Computed values

* MgSi<sub>2</sub>B<sub>12</sub> (Pnma, #62), Al<sub>Si</sub> center, 4c site (0.08, 0.25, 0.87): r2SCAN with HSE06 band edges transition level above valence band (0/-1) 1.26 eV, transition level below conduction band (0/-1) 1.38 eV
* AcSF (P4/nmm, #129), Fe<sub>Ac</sub> center: r2SCAN with HSE06 band edges transition level above valence band (+1/0) 0.62 eV, transition level below conduction band (+1/0) 2.30 eV, transition level above valence band (0/-1) 1.36 eV, transition level below conduction band (0/-1) 1.56 eV
* Bi<sub>2</sub>Al<sub>4</sub>O<sub>9</sub> (Pbam, #55), N<sub>O</sub> center, at (x, y, z) = (0.14, 0.07, 0), Wyckoff 4g: HSE06 transition level above valence band (+2/+1) 0.71 eV, transition level below conduction band (+2/+1) 3.38 eV, transition level above valence band (+1/0) 0.82 eV, transition level below conduction band (+1/0) 3.28 eV, transition level above valence band (0/-1) 1.61 eV, transition level below conduction band (0/-1) 2.48 eV
* scheelite CaWO<sub>4</sub>, Cl<sub>O</sub> center: r2SCAN with HSE06 band edges (remark: further charges may be stable) transition level above valence band (+1/0) 3.78 eV, transition level below conduction band (+1/0) 1.90 eV
* Ga<sub>2</sub>SiSe (I-42d, #122), H<sub>i</sub> center: DD-RSH-CAM transition level above valence band (+1/-1) 1.18 eV, transition level below conduction band (+1/-1) 0.64 eV
* AlAsO<sub>4</sub> (P3<sub>1</sub>21, #152), Si<sub>Al</sub> center: HSE06 transition level above valence band (+1/-1) 5.17 eV, transition level below conduction band (+1/-1) 1.11 eV
* NaInSnS<sub>4</sub> (I-4, #82), In<sub>Na</sub> center: r2SCAN+rVV10 with HSE06 band edges (remark: further charges may be stable) transition level above valence band (+2/+1) 1.59 eV, transition level below conduction band (+2/+1) 1.59 eV, transition level above valence band (+1/0) 1.77 eV, transition level below conduction band (+1/0) 1.40 eV
* LuTaO<sub>4</sub> (I4<sub>1</sub>/a, #88), O<sub>i</sub> center: r2SCAN with HSE06 band edges (remark: further charges may be stable) transition level above valence band (+2/+1) 0.79 eV, transition level below conduction band (+2/+1) 5.22 eV, transition level above valence band (+1/0) 0.87 eV, transition level below conduction band (+1/0) 5.14 eV, transition level above valence band (0/-2) 2.42 eV, transition level below conduction band (0/-2) 3.59 eV
* CaGa<sub>2</sub>O<sub>4</sub> (P2<sub>1</sub>/c, #14), H<sub>i</sub> center: DD-RSH-CAM transition level above valence band (+1/-1) 5.58 eV, transition level below conduction band (+1/-1) 1.23 eV
* HfZrO<sub>4</sub> (Pc, #7), W<sub>Hf</sub>–V<sub>Hf</sub> pair, alloy with ordered site occupancy: PBE0 (remark: W_Hf–v_Hf(-4) may not be converged; W_Hf–v_Hf(-5) may not be converged; W_Hf–v_Hf can rearrange into a lower defect; a level of W_Hf–v_Hf may be missing) transition level above valence band (-4/-5) 5.53 eV
* monoclinic HfO<sub>2</sub> (P2<sub>1</sub>/c, #14), C<sub>O</sub>–Y<sub>Hf</sub> pair: PBE0 transition level above valence band (+3/+2) 2.99 eV, transition level above valence band (+2/0) 3.50 eV, transition level above valence band (0/-2) 3.77 eV, transition level above valence band (-2/-3) 4.05 eV
* Ga<sub>2</sub>S<sub>3</sub> (Imm2, #44), Ga<sub>i</sub> center: r2SCAN with HSE06 band edges transition level above valence band (+3/+1) 1.08 eV, transition level below conduction band (+3/+1) 1.50 eV, transition level above valence band (+1/-1) 1.95 eV, transition level below conduction band (+1/-1) 0.64 eV, transition level above valence band (-1/-3) 2.43 eV, transition level below conduction band (-1/-3) 0.15 eV